Computed values

Formula	Symmetry	Case	Method	Kinetic energy distribution (KED) fraction for the P atom in the defect	E_kin(atom)/E_kin(mode) for one P at 2.26 Å from the defect P	E_kin(atom)/E_kin(mode) for one P at 2.28 Å from the defect P	E_kin(atom)/E_kin(mode) for one P at 2.23 Å from the defect P	Tilt of the defect P atom's oscillation direction away from ⟨110⟩ [°]
zinc-blende InP	F-43m	Cd on In's site next to P on In's site, charge -1, C1 symmetry, local vibrational mode: the 2nd highest of 10	r²SCAN	0.51	0.18	0.18	0.09	19